First-principles data

r2SCAN predicts that the Tb-Pt-Cd compound Tb$_3$Pt$_2$Cd$_3$ in P-62m has a V/N of 23.0 Å³/atom.